DFT results

When Ti on Hf's site next to Y on Zr's site in HfZrO4 (Pc) (polar orthorhombic phase, Hf and Zr in alternate (001) planes, charge 0, spin 1/2, about C1 symmetry, nucleus: Ti with 7 O at 1.93 to 2.29 Å, part of the defect, 2.03 Å from the atom with the most spin) is calculated with r2SCAN on HSE06 geometries (remark: transition-metal guests' couplings missed their lab check; a lower, rearranged state exists; much of the isotropic part may be the PAW potential's error; the orbital term is left out, and may be large; in a test radical the isotropic part was over 25% off the all-electron value), the isotropic hyperfine parameter a for ⁴⁷Ti is 6.37 MHz.
We ran HSE on W_Ti in rutile titania (charge 0, spin 1, about Cs symmetry, nucleus: Ti with 6 O at 1.88 to 2.01 Å, 2.89 Å from the atom with the most spin) (remark: hardly checked against measurements for such a metal; much of the isotropic part may be the PAW potential's error; the orbital term is left out, and may be large) and found that its isotropic hyperfine parameter a for ⁴⁷Ti is 0.16 MHz.